Computed values

At the vdW-DF-cx level, Na2Hg2CSe (P-6m2) (remark: doubtful: it relaxed to a cell whose proportions differ from the given one's by over 8%) shows a heat of formation of 0.42 eV atom⁻¹. According to DFT (PBE), a sheet of TiSSe has a heat of formation of -1.08 eV atom⁻¹. According to DFT (PBEsol), NbO2 (C2/m) has a heat of formation of -2.64 eV atom⁻¹. When NbO2 (I41/a) is measured, the formation enthalpy is -795.91 kJ/mol (298 K). According to PET-MAD-S 1.6 (machine-learned potential), Mg2TlAl (F-43m, cubic) has a heat of formation of 0.16 eV atom⁻¹. According to revPBE, In3PAsSb (Imm2, orthorhombic) has a heat of formation of -0.20 eV atom⁻¹. At the revTPSS level, AlB3N2As2 (R3m) (remark: doubtful: it includes the strain energy of another functional's geometry) shows a heat of formation of -0.20 eV atom⁻¹. According to DFT (LDA), InAlAsP (R3m, rhombohedral) has a heat of formation of -0.35 eV atom⁻¹. At the rev-vdW-DF2 level, Ga6Se2Te7 (C2/m, monoclinic) shows a heat of formation of -0.23 eV atom⁻¹. According to PET-OMat-S (machine-learned potential), Zr3Mo4CrN8 (P3m1, trigonal) has a heat of formation of -0.76 eV atom⁻¹. At the DFT (PBEsol) level, Na2TaNbO6 (C2, monoclinic) shows a heat of formation of -2.61 eV atom⁻¹. According to LAK, HfTiV2O8 (Imm2, orthorhombic) (remark: doubtful: it includes the strain energy of another functional's geometry) has a heat of formation of -3.11 eV atom⁻¹. At the revPBE+D3(BJ) level, CsBe2BO3F2 (R32, rhombohedral) (remark: doubtful: it includes the strain energy of another functional's geometry) shows a heat of formation of -2.76 eV atom⁻¹.